DFT results

Task: estimate the SevenNet-l3i5 (machine-learned potential) result for LiBaScTeO6 (F-43m).
Answer: lowest optical phonon frequency at Γ (imaginary shown as negative) -304.1 cm⁻¹

Task: estimate the GGA-PBEsol result for β-MoGe2 (I4/mmm) (-0.5% biaxial strain in the (001) plane).
Answer: lowest optical phonon frequency at Γ (imaginary shown as negative) 197.5 cm⁻¹

Task: estimate the r²SCAN result for ordered Hg0.5Cd0.5Se (#156) (using the HgMgSe2 cell parameters).
Answer: lowest optical phonon frequency at Γ (imaginary shown as negative) 17.98 cm⁻¹

Task: estimate the PET-OMat-S+D3(BJ) (machine-learned potential) result for ZrPtSi (#216).
Answer: lowest optical phonon frequency at Γ (imaginary shown as negative) 217.4 cm⁻¹

Q: What does GGA-PBE give for BaTaO3 (#221) (-1.5% biaxial strain parallel to (111))?
A: The lowest optical phonon frequency at Γ (imaginary shown as negative) is 106.5 cm⁻¹.

Q: What does GGA-PBEsol give for rock-salt thallium bromide (+2.4% [001] uniaxial strain, lateral dimensions fixed)?
A: The lowest optical phonon frequency at Γ (imaginary shown as negative) is 44.17 cm⁻¹ and the average electronic part of the relative permittivity is 5.207.
Experimentally, unstrained TlBr (CsCl type, Pm-3m) has an electronic permittivity of 5.41.

Q: What does r²SCAN give for BaSnS2 (P21/c) (+1% uniaxial strain along [010])?
A: The lowest optical phonon frequency at Γ (imaginary shown as negative) is 23.63 cm⁻¹, the average electronic part of the relative permittivity is 6.237 and the n∞ (orientational average) is 2.497.

Q: What does MACE-MPA-0 (machine-learned potential) give for LaAuAl3 (#107) (pressurized to 3 GPa)?
A: The lowest optical phonon frequency at Γ (imaginary shown as negative) is 74.07 cm⁻¹.

Task: estimate the MACE-MPA-0 (machine-learned potential) result for scandium aluminate (#12).
Answer: lowest optical phonon frequency at Γ (imaginary shown as negative) 101.9 cm⁻¹

Q: What does GGA-PBEsol give for wurtzite AlAs (P63mc) (-3.6% uniaxial strain along [11-20])?
A: The lowest optical phonon frequency at Γ (imaginary shown as negative) is 63.96 cm⁻¹ and the average electronic part of the relative permittivity is 9.527.
Experiment gives unstrained AlAs (zincblende, F-43m) an electronic permittivity of 8.48.

Q: What does GGA-PBEsol give for ordered Cd0.25Mg0.75S (#156)?
A: The lowest optical phonon frequency at Γ (imaginary shown as negative) is 40.79 cm⁻¹.

Task: estimate the PET-OMAD-S (machine-learned potential) result for NbSiC2 (#160).
Answer: lowest optical phonon frequency at Γ (imaginary shown as negative) 143.6 cm⁻¹

Q: What does PET-OMat-S (machine-learned potential) give for Ir2Pd (#139) (+1.6% biaxial strain parallel to (001))?
A: The lowest optical phonon frequency at Γ (imaginary shown as negative) is 119.6 cm⁻¹.

Q: What does GGA-PBE give for Ti3TlC (#221)?
A: The lowest optical phonon frequency at Γ (imaginary shown as negative) is 138.8 cm⁻¹.

Q: What does GGA-PBE give for YScN2 (#123) (strained +1.8% in shear between [001] and [110])?
A: The lowest optical phonon frequency at Γ (imaginary shown as negative) is -155.1 cm⁻¹.

Q: What does DFT-LDA give for Ga2AlAs3 (#156)?
A: The lowest optical phonon frequency at Γ (imaginary shown as negative) is 56.03 cm⁻¹.

Q: What does PBE+D3(BJ) give for InS (P-6m2) (-1.5% biaxial strain in the (0001) plane)?
A: The lowest optical phonon frequency at Γ (imaginary shown as negative) is 22.43 cm⁻¹.

Q: What does CHGNet 0.3.0+D3(BJ) (machine-learned potential) give for CdI2-type MgI2 (P-3m1) (+2.4% biaxial strain in the (0001) plane, other dimensions held)?
A: The lowest optical phonon frequency at Γ (imaginary shown as negative) is 44.43 cm⁻¹.

Q: What does SevenNet-0 (machine-learned potential) give for hcp iridium?
A: The lowest optical phonon frequency at Γ (imaginary shown as negative) is 68.68 cm⁻¹.

Task: estimate the optB88-vdW result for ordered Mo0.5W0.5STe (#187) (+1.5% biaxial strain parallel to (0001)).
Answer: lowest optical phonon frequency at Γ (imaginary shown as negative) 23.80 cm⁻¹

Task: estimate the PET-MAD-S 1.6 (machine-learned potential) result for ordered Si0.5Ge2.5P4 (#6).
Answer: lowest optical phonon frequency at Γ (imaginary shown as negative) -130.7 cm⁻¹

Task: estimate the rigid-ion Morse (force field) result for ordered Sr0.5Ca0.5O (#62).
Answer: lowest optical phonon frequency at Γ (imaginary shown as negative) 36.47 cm⁻¹

Q: What does PET-OMat-S (machine-learned potential) give for InGaAlSb3 (#156)?
A: The lowest optical phonon frequency at Γ (imaginary shown as negative) is 31.82 cm⁻¹.

Q: What does GGA-PBEsol give for antifluorite Mg2Sn (Fm-3m) (at 0.5 GPa)?
A: The lowest optical phonon frequency at Γ (imaginary shown as negative) is 194.4 cm⁻¹.